[LDA] 1T-tantalum carbosulfide (P-3m1, no. 164), freestanding sheet, 3L: computed E_g = 0.0 eV